formula  case  theory  remark  enthalpy at 298 K with respect to the infinitely separated reactants [kJ/mol]
intermediate complex on the reactant side of the transition state for the gas-phase insertion Al(CH₃)₂Cl + SiHCl → Al(SiHClCH₃)(CH₃)Cl  spin singlet  r2SCAN-D4//ωB97X-D3(BJ)  not checked against measurements  -110.7